First-principles data

[ωB97M-V/SMD//B3LYP-D4] aqueous-phase rupture of the Si–O linkage in Si(OH)₂F-OSi(OH)₃, a cluster mimicking SiO₂, by a pair of HF molecules, 3 further explicit waters, etchant at 1 mol/L, its parts already together, associative path (remark: this method missed its lab check): E_elec(PC) rel. to isolated reactants = -81.3 kJ mol⁻¹